Simulation summary

Compound  Case  Method  Remark  Energy relative to the polar orthorhombic Pca2_1 phase [meV per formula unit]
antipolar Pbca phase of Hf₀.₅Zr₀.₅O₂ with 6.25% cation-site Al and 3.12% anion-site H substitution  stress-free, one quasi-random Hf15Zr15Al2O62H2 cell  r2SCAN meta-GGA  not checked against measurements  4.5
monoclinic (P21/c) ZrO2 with Mg on 3.12% of the cation sites, compensating vacancies on 1.56% of the O sites and uncompensated vacancies on 3.12% of the O sites  stress-free, one quasi-random Zr31MgO61 cell  DFT (PBEsol)  not checked against measurements  -41.4